Calculated properties

[PBEsol+SOC] YCo₃Ni₂ (space group P6/mmm), two-up, one-down spin sequence: mean density of states in a window of roughly ±0.2 eV centred on E_F = 1.744 states/eV per atom, largest local magnetic moment (spin contribution) = 0.311 μB, magnitude of the largest atomic orbital magnetic moment = 0.028 μB, E − E(parallel-spin start) = 86.82 meV per Co atom
[HSE] CaAgSe₂ (space group P4/mmm) (remark: doubtful: it includes the strain energy of another functional's geometry): heat of formation = -1.0 eV/atom
[HSE] Na2InBiI6 (space group R3), +1% biaxial strain in the (0001) plane, other dimensions held: theoretical E_g = 2.3 eV
[rVV10] C₁₀H₈Br₂Fe (space group P2₁), pressurized to 2 GPa: frequency of the lowest Γ-point optical mode (negative values denote imaginary frequencies) = 40.64 cm^-1
[PBEsol+DMFT] Cu2CrGeSe4 (space group I-42m), +1.5% biaxial strain in the (001) plane: largest long-lived d-shell local moment in the paramagnetic state = 4.301 μB, largest equal-time local magnetic moment of any d shell = 4.391 μB
[r2SCAN+rVV10] C4H4BI3N2 (space group P-1): average volume per atom = 17 Å³ per atom
[HSEsol] NbAs (space group I4₁md), uniaxially strained by -2.25% along [110]: total energy per atom referenced to zero strain = 10.59 meV atom⁻¹, longitudinal stress in uniaxial tension (+) or compression (−) = -9.135 GPa
[HSE] Al4BAs5 (space group I-4m2), on the lattice of Al4BP5: theoretical smallest direct gap = 1.430 eV, direction-averaged hole mass m_h (harmonic mean) = 0.290 m_0